Calculated properties

According to PBE0@PBE, ordered Ba0.5Ca0.5ZrO3 in P4/mmm, no. 123 has a theoretical band gap of 5.80 eV.

According to DFT (PBEsol), ordered Sc0.625In0.25Ga0.125N in Cm, no. 8 has a shortest distance from N to its first shell of neighbours of 2.166 Å and a longest distance from N to its first shell of neighbours of 2.340 Å.

At the DFT (PBEsol) level, Ti6SeS5 in P-6m2, no. 187 (biaxially strained by +0.75% in the (0001) plane) shows a lattice constant a of 3.255 Å, a lattice constant c of 19.33 Å, a density of 4.929 g/cm³, a mean distance to the nearest neighbour of 2.464 Å, a shortest distance from Ti to its first shell of neighbours of 2.445 Å and a longest distance from Ti to its first shell of neighbours of 2.565 Å.

At the DFT (PBE) level, hexagonal CdS (biaxially strained by -0.8% in the (0001) plane) (remark: doubtful) shows a mean electronic relative permittivity of 6.115 and a long-wavelength refractive index (mean over directions) of 2.473. In experiments on unstrained CdS (greenockite, P63mc), the refractive index is 2.5. In experiments on unstrained CdS (wurtzite, P63mc), the electronic permittivity is 5.2 (298 K).

At the HSE06@PBE level, AlTlPAs in Pmm2, no. 25 shows a theoretical band gap of 0.75 eV.

According to r2SCAN meta-GGA, ordered Hf1.5Zr1.5Al3C5 in P3m1, no. 156 has a lattice constant a of 3.331 Å, a lattice constant c of 27.48 Å, a density of 6.862 g/cm³, a mean distance to the nearest neighbour of 2.135 Å, a shortest distance from Zr to its first shell of neighbours of 2.300 Å and a longest distance from Zr to its first shell of neighbours of 2.497 Å.

At the DFT (PBE) level, an isolated sheet of WSSe (remark: doubtful) shows an ionization energy of 5.06 eV.

According to DFT (PBE), NbYO4 in P2/c, no. 13 (biaxially strained by +1.5% in the (010) plane) has an energy relative to the unstrained cell of 4.988 meV/atom and a mean in-plane stress, positive in tension of 4.260 GPa.

According to HSE03, GaSc4YN6 in Cm, no. 8 has a theoretical band gap of 1.13 eV.

According to DFT (PBE), NiPt3Si4 in Pm, no. 6 (biaxially strained by -1% in the (001) plane) has a density of states within about 0.2 eV of the Fermi level of 0.302 states/eV per atom, an energy relative to the unstrained cell of 2.512 meV/atom and a mean in-plane stress, positive in tension of -2.664 GPa.

According to DFT (PBEsol), Ti2NbHfO8 in C222, no. 21 has a largest spin moment on one atom of 0.154 μB.

At the MACE-MPA-0 (machine-learned potential) level, ordered ZnGa0.5Al1.5O4 in R-3m, no. 166 shows an elastic constant C44 of 76.59 GPa, a Poisson's ratio (Hill average) of 0.289, a longitudinal speed of sound in a polycrystal of 7.935 km/s, a transverse speed of sound in a polycrystal of 4.322 km/s and an elastic Debye temperature of 665.5 K.

According to PBE+D3(BJ), Pt2ZrSe6 in P-3m1, no. 164 (+2% strain applied along the [1-100] axis) has a mean transverse strain of -0.609 %.

According to PET-OMat-S (machine-learned potential), PdPtSi2 in Pmc21, no. 26 (biaxially strained by +1% in the (001) plane) has a volume of 15.3 Å³/atom.

According to DFT (PBEsol), Rb2PbO2 in P212121 has a mean electron effective mass of 1.10 m_e.

According to SevenNet-0 (machine-learned potential), BiAlSc2O6 in R3, no. 146 has a bulk modulus of 152 GPa.

According to PBE+U, GdRhAg in Pnma has a volume of 20.7 Å³/atom.

At the r2SCAN meta-GGA level, Ni3CoSi8 in Pmmm, no. 47 (biaxially strained by -1.5% in the (001) plane) shows a volume of 12.5 Å³/atom.

At the r²SCAN+D3(BJ) level, zinc-blende ZnTe shows a theoretical smallest direct gap of 1.887 eV. As measured, it has a band gap of 2.25 eV (cubic, 300 K).

At the rev-vdW-DF2 level, NbWSe2Te2 in P3m1, no. 156 shows a density of states within about 0.2 eV of the Fermi level of 0.583 states/eV per atom.

According to vdW-DF-cx, PbMgO2 in P4mm, no. 99 (remark: doubtful: it relaxed to a cell whose proportions differ from the given one's by over 8%) has a volume of 16.4 Å³/atom.

According to DFT (PBE), Co4Zr3Ge6 in I4/mmm has a largest spin moment on one atom of 0.000 μB.

At the PET-OMat-S (machine-learned potential) level, an isolated sheet of PbO (uniaxial strain εyy = -1.5%, y in-plane and ⊥ shortest lattice vector) shows an energy relative to the unstrained cell of 0.383 meV/atom and a uniaxial stress, positive in tension of -0.138 N/m.

According to optB88-vdW, ordered CuGaS0.5Se1.5 in P3m1, no. 156 has a volume of 22.4 Å³/atom.